BEEF-vdW gives Mg4GaPb (Fd-3m) a density of states within about 0.4 eV of the Fermi level of 0.355 states/eV per atom.
r²SCAN predicts that BeCu2PbSe4 (Ama2) has a density of states within about 0.4 eV of the Fermi level of 0.400 states/eV per atom.
GGA-PBEsol predicts that Mn23C6 (Fm-3m) (at 1.5 GPa) (remark: doubtful) has a density of states within about 0.4 eV of the Fermi level of 1.111 states/eV per atom, a spin polarisation near the Fermi level of 6.73 % and a largest spin moment on one atom of 1.772 μB.
rVV10 predicts that C10H10CuN2S8 (P-1) has a density of states within about 0.4 eV of the Fermi level of 0.166 states/eV per atom.
r²SCAN gives Nb2WSi3C6 (P3m1) (+6.75% shear strain between [11-20] and [0001]) (remark: doubtful: the average over energy may be far from the value at the Fermi level itself, and can even change the other way) a density of states within about 0.4 eV of the Fermi level of 0.356 states/eV per atom.
GGA-PBEsol gives Nb2W2CN2 (C2) (C2 order) a density of states within about 0.4 eV of the Fermi level of 0.357 states/eV per atom and an energy relative to the Imm2 order of -10.73 meV/atom.
r²SCAN gives Pb7HgSe7Te (P3m1) a density of states within about 0.4 eV of the Fermi level of 0.084 states/eV per atom.
v2-sregTM predicts that UAu2Sn (R-3m) (+2.25% uniaxial strain along [1-100]) has a density of states within about 0.4 eV of the Fermi level of 0.706 states/eV per atom and a largest spin moment on one atom of 2.421 μB.
r²SCAN predicts that Nb6Cr5Ni (Immm) (on the lattice of Nb6Mo5Ni) has a density of states within about 0.4 eV of the Fermi level of 1.045 states/eV per atom, a shear modulus (Hill average) of 39.45 GPa, a Young's modulus (Hill average) of 107.4 GPa, a Poisson's ratio (Hill average) of 0.362, a longitudinal speed of sound in a polycrystal of 4.953 km/s and a transverse speed of sound in a polycrystal of 2.306 km/s.
TASK gives LaCo4B (P6/mmm) (spins ferromagnetic) a density of states within about 0.4 eV of the Fermi level of 0.862 states/eV per atom, a spin polarisation near the Fermi level of -63.24 % and a largest spin moment on one atom of 1.929 μB.
r²SCAN+rVV10 gives Ag2PbS3 (Cc) a density of states within about 0.4 eV of the Fermi level of 0.272 states/eV per atom.
r²SCAN gives Y3Hg2Al7 (R-3m) a density of states within about 0.4 eV of the Fermi level of 0.327 states/eV per atom.
SOGGA predicts that MgTi2O4 spinel (Fd-3m) (-2.4% biaxial strain in the (111) plane) has a density of states within about 0.4 eV of the Fermi level of 0.557 states/eV per atom, an energy relative to the unstrained cell of 10.77 meV/atom and a mean in-plane stress, positive in tension of -6.578 GPa.
GGA-PBEsol predicts that Ti2W3O12 (Pbcn) (on the lattice of In2W3O12) has a density of states within about 0.4 eV of the Fermi level of 0.380 states/eV per atom, a spin polarisation near the Fermi level of 67.10 % and a largest spin moment on one atom of 0.606 μB.
TM gives SrCu2AsF8 (P-1) (remark: doubtful: the average over energy may be far from the value at the Fermi level itself, and can even change the other way) a density of states within about 0.4 eV of the Fermi level of 0.218 states/eV per atom.
HSE06 predicts that Mg6MnAs2 (P3) has a density of states within about 0.4 eV of the Fermi level of 0.335 states/eV per atom, a spin polarisation near the Fermi level of -21.10 % and a largest spin moment on one atom of 4.426 μB.